Simulation summary

At the r2SCAN ΔSCF on r2SCAN+rVV10 geometries level, a C atom (bonded to H and 2 C, and to Ru of the surface; one of 4 alike) of intact adsorbed aniline on bare RuAl (110) substrate (areal coverage of 1.00 per square nanometer) (remark: not checked against measurements) shows a core-level C 1s binding-energy shift (relative to C bonded to H and 2 C in gaseous aniline, a mean over 4 such atoms, after adding the adsorbate-free surface's work function) of -0.94 eV, an initial-state part of the C 1s shift (relative to C bonded to H and 2 C in gaseous aniline, a mean over 4 such atoms, after adding the adsorbate-free surface's work function) of 1.79 eV and a final-state (screening) part of the C 1s shift (relative to C bonded to H and 2 C in gaseous aniline, a mean over 4 such atoms, after adding the adsorbate-free surface's work function) of -2.73 eV. According to r2SCAN ΔSCF on r2SCAN+rVV10 geometries, a C atom (bonded to O and Mo; one of 3 alike) of intact adsorbed Mo(CO)6 on pristine platinum (111) substrate (areal coverage of 0.94 per square nanometer) (remark: not checked against measurements; at best metastable, as a reacted form is lower) has a core-level C 1s binding-energy shift (relative to C bonded to O and Mo in gaseous hexacarbonylmolybdenum, after adding the adsorbate-free surface's work function) of -1.84 eV, an initial-state part of the C 1s shift (relative to C bonded to O and Mo in gaseous hexacarbonylmolybdenum, after adding the adsorbate-free surface's work function) of 0.66 eV and a final-state (screening) part of the C 1s shift (relative to C bonded to O and Mo in gaseous hexacarbonylmolybdenum, after adding the adsorbate-free surface's work function) of -2.50 eV. According to RPBE ΔSCF on r2SCAN+rVV10 geometries, a C atom (in C5H12AlO; bonded to 3 H and C) of reacted AlMe2(OiPr) (split into C5H12AlO (on Ta) and H (on Ta)) on pristine tantalum (110) substrate (areal coverage of 0.81 per square nanometer) (remark: not checked against measurements; other products may be lower) has a core-level C 1s binding-energy shift (relative to C bonded to 3 H and C in gaseous AlMe2(OiPr), after adding the adsorbate-free surface's work function) of -0.36 eV. According to PBEsol ΔSCF on r2SCAN geometries, a C atom (bonded to 5 Ti at 2.00 to 2.17 Å; 2.1 Å from the defect's centre; 2.0 Å into the electrode from the electrode's outer plane) at a Ti vacancy (4.1 Å into the electrode from the electrode's outer plane) in a stack of m-HfO2(001) between two Ti3AlC(001) contacts (remark: atoms' shifts narrowly missed their lab check; one small model of the interface; the stack's own moments are left out) has a core-level C 1s binding-energy shift (relative to the same atom without the defect) of -0.38 eV, an initial-state part of the C 1s shift (relative to the same atom without the defect) of -0.25 eV and a final-state (screening) part of the C 1s shift (relative to the same atom without the defect) of -0.13 eV.